First-principles data

reaction Ni(cyclo[CCHCHCHCH])(Cp)* → Ni(Cp)* + cyclo[CCHCHCHCH]* on Si-terminated NiSi2(111) by rev-vdW-DF2 → Ni-C distance in the transition state (breaking bond) 2.59 Å, magnitude of the transition state's imaginary frequency (rigid slab) 36 cm-1, net Bader charge on the adsorbate in the transition state -1.77 e, zero-point correction to the forward barrier -0.01 eV